Computed values

With r²SCAN+rVV10, we obtain for a surface Cu atom (bonded to O, and to N of the adsorbate; 0.4 Å below the adsorbate-free surface's top heavy atom) beside reacted SiH3(NiPr2) (split into C6H16NSi (on Cu and O) and H (on Cu)) on clean Cu<sub>2</sub>O(111) slab (coverage 0.81 per nm²) (remark: another termination may be more stable; the surface is metastable, as it has a lower form; includes a rearrangement of the slab; other products may be lower) a length of the Cu–O bond of 1.86 Å and a distance from surface Cu to the bonded N atom of the adsorbate of 1.99 Å.